Computed values

harmonic transition-state theory on optB88-vdW//rev-vdW-DF2 run on reaction Sc(Me-amd)Cp2* → Sc(CH3NC(CH3)NCH2)Cp2* + H* on Al/Sc-terminated Al3Sc(111) precovered with 2.0 (Cp) per nm², 2.03 nm² cell, Me-amd: N,N'-dimethylacetamidinate (remark: the same calculation in rev-vdW-DF2 missed its lab check on clean surfaces' barriers; may be too fast, as any rise to the separated fragments isn't counted) finished: log10 of the forward rate constant in s⁻¹ (200 °C) = 1.4, log10 of the forward rate constant in s⁻¹ (300 °C) = 3.2, log10 of the forward rate constant in s⁻¹ (400 °C) = 4.5